Simulation summary

Formula  System  Functional  Remark  Result
Ge(100)-(2×1), with one H on each dimer atom  reaction Ge-H* + SiH2Cl2 → Ge-Cl* + SiH3Cl (ligand's swap with surface hydrogen), 1.28 nm² cell  ωB97M-V//r2SCAN+rVV10 with a CCSD(T) cluster correction  not checked against measurements  reactant adsorption energy (negative if bound) -0.36 eV; E(separated products) − E(separated reactants) 0.19 eV; reaction energy excluding product desorption (separated reactants to adsorbed products) -0.12 eV; E_des of the gaseous product 0.32 eV
α-cristobalite SiO2(101) with 4.9 single silanols per nm²  reaction O-Si(SiCl3)Cl2* + N2H4 → O-Si(SiCl3)Cl(NHNH2)* + HCl (co-reactant's ligand exchange; following O-H* + Si2Cl6 → O-Si(SiCl3)Cl2* + HCl; the grafted Si is bonded to one O of the surface; SiCl3 = trichlorosilyl), 1.63 nm² cell  RPBE//r2SCAN+rVV10  not checked against measurements  E_ads before reaction (negative = bound) -0.30 eV; net energy change from isolated reactants to isolated products 0.19 eV; ΔE from infinitely separated reactants to infinitely separated products for the best of the sites tested 0.13 eV; energy change on going from infinitely separated reactants to surface-bound products, before any desorb 0.26 eV; desorption energy E_des of the gaseous product -0.07 eV